Computed values

[r2SCAN] Ca2Ni2In (Cmmm): enthalpy of formation = -0.2 eV/atom
[r2SCAN] Sr8Ca2La (#12): enthalpy of formation = 0.0 eV/atom
[r2SCAN] Ca2Ni3Sn5 (Ibam): enthalpy of formation = -0.4 eV/atom
[r2SCAN] Au2CuAl (Cm): enthalpy of formation = -0.2 eV/atom
[r2SCAN+rVV10] CsLi2(NH2)3 (Cmcm): enthalpy of formation = -0.6 eV/atom
[r2SCAN+rVV10] RbBrCl (#139): enthalpy of formation = -1.5 eV/atom
[r2SCAN+rVV10] C12H10F13IN2S (#2): enthalpy of formation = -0.8 eV/atom
[r2SCAN] Ti5Fe4Ir (#123): enthalpy of formation = -0.4 eV/atom
[r2SCAN] Na4Ce3MnS8 (#166): enthalpy of formation = -1.8 eV/atom
[r2SCAN+rVV10] NaBeInCl4 (#11): enthalpy of formation = -1.6 eV/atom
[r2SCAN+rVV10] NaNpCl4 (#74): enthalpy of formation = -2.3 eV/atom
[r2SCAN] YAg3 (#139): enthalpy of formation = -0.2 eV/atom
[r2SCAN] CsTl(SO4)2 (#148): enthalpy of formation = -1.5 eV/atom
[r2SCAN] Pb(SH)2 (Pm): enthalpy of formation = -0.3 eV/atom
[r2SCAN+rVV10] C9H10Br3NO (#2): enthalpy of formation = -0.1 eV/atom
[r2SCAN+rVV10] C10H4S4 (C2221): enthalpy of formation = 0.2 eV/atom